With r²SCAN, we obtain for RaSnO$_{3}$ (radium tin oxide) (space group #221) a ρ$_{calc}$ of 8.926 g/cm³, an average distance from each atom to its closest neighbor of 2.263 Å, a unit cell dimension a of 4.181 Å and a ⟨d$_{NN}$⟩ (Sn site, 6-fold coordination) of 2.090 Å. With SCAN, we obtain for Mg$_{2}$Au$_{2}$AlGa intermetallic (space group #115) a DOS near E$_{F}$ (about ±0.4 eV) of 0.370 states/eV per atom. With WC, we obtain for YScSb$_{2}$ (yttrium scandium antimonide) (space group #166) a DOS near E$_{F}$ (about ±0.2 eV) of 0.171 states/eV per atom and a mean carrier speed at the Fermi energy of 6.788 10⁵ m/s. With r²SCAN, we obtain for BeSnPAs (space group #24) a mean atomic volume of 21.0 A^3/atom. With r²SCAN, we obtain for YRu$_{2}$GeSi (space group #107) a lowest optical phonon frequency at Γ (imaginary shown as negative) of 126.1 1/cm. With PBEsol+SOC, we obtain for SrPdMnGe$_{2}$ (strontium palladium manganese germanide) (space group #22) a DOS near E$_{F}$ (about ±0.4 eV) of 0.556 states/eV per atom, a maximum spin magnetic moment on a single atom of 3.138 μ_B and a maximum magnitude of the site-projected orbital moment of 0.007 μ_B. With HISS, we obtain for CoZnSb (space group F-43m) a theoretical band gap of 0.00 eV. Calculations on Ti$_{2}$AgCu intermetallic (space group #99) with r²SCAN yield a mean atomic volume of 15.5 A^3/atom. With HSE06, we obtain for ScIn$_{2}$N$_{3}$ (scandium indium nitride) (space group #164) (under biaxial strain of -2.25% in the (0001) plane) a theoretical lowest direct band-gap energy E$_{dir}$ of 2.321 eV. Calculations on Sr$_{2}$CdO$_{3}$ (strontium cadmium oxide) (space group #139) with LDA yield a heat of formation of -2.62 eV atom⁻¹. With optB88-vdW, we obtain for Sn$_{4}$Se$_{3}$Te (space group #166) (under biaxial strain of +1.5% in the (0001) plane) an energy relative to the unstrained structure of 2.693 meV per atom and a direction-averaged in-plane stress σ$_{ip}$ (positive for tension) of 0.965 GPa. With r²SCAN-L, we obtain for ZrTiNb$_{2}$Si$_{2}$ (zirconium titanium niobium silicide) (space group #99) a mean atomic volume of 17.4 A^3/atom.